{"compound": "Zn2HgS3", "space_group": "P3m1", "system": "Se substituting for S (Se_S) (site 5 of 6), 1 of 18 replaced", "method": "GGA-PBEsol", "substitution energy E_sub [eV]": 0.25}
{"compound": "Ge2SiN4", "space_group": "P21/m", "system": "(010)-oriented surface, 7.6 Å thick layer", "method": "GGA-PBE", "⟨dNN⟩ [Å]": 1.751, "film thickness t from the outermost nuclear positions [Å]": 6.702, "minimum atomic pair distance r_min [Å]": 1.627}
{"compound": "ordered In0.4Al0.6P0.4As0.6", "space_group": "R3m", "system": "(11-20)-oriented surface, 8.1 Å thick layer", "method": "PBE+D3(BJ)", "ionisation energy [eV]": 5.20}
{"compound": "PdRb2C2", "space_group": "P-3m1", "system": "(11-20)-oriented surface, 10.7 Å thick layer", "method": "r²SCAN", "E_vac − E_CBM [eV]": 0.94}